First-principles data

Ni2N [Pbcn] by DFT-PBEsol => average DOS within approximately ±0.4 eV of the Fermi level 0.909 states/eV per atom, VRH shear modulus G 35.91 GPa, E<sub>VRH</sub> 102.6 GPa, Poisson's ratio from the Hill-averaged bulk and shear moduli 0.428, v<sub>L</sub> (polycrystal) 6.030 km/s, v<sub>t</sub> (polycrystal) 2.136 km/s
SnAl2GeP4 [Amm2], Amm2 order with 0% unlike pairs by DFT-r2SCAN => average DOS within approximately ±0.4 eV of the Fermi level 0.146 states/eV per atom, E − E(Fmm2 ordering) 4.591 meV/atom